DFT results

MgCdTi4O8 [F-43m] by PBE (remark: doubtful: it includes the strain energy of another functional's geometry) -> E_f -2.6 eV atom⁻¹
InB5P6 [Cm] by PET-OMat-S (machine-learned potential) -> volume per atom 14 Å^3/atom
Re3Mn3Pt2 [P-6m2] by LDA -> calculated energy gap 0.0 eV
La2MoN2O2 [P-6m2] by LAK -> total magnetic moment per atom 0.2 μB per atom